According to PBEsol, SrGeNb2O8 (C2/m, monoclinic) ((001) biaxial strain, ε = -1%) (remark: without LO-TO splitting) has a highest phonon wavenumber at q = 0 (without LO–TO splitting) of 899 cm-1. According to r2SCAN, CdSiN2 (I-42d, tetragonal) (remark: without LO-TO splitting) has a highest phonon wavenumber at q = 0 (without LO–TO splitting) of 921 cm-1.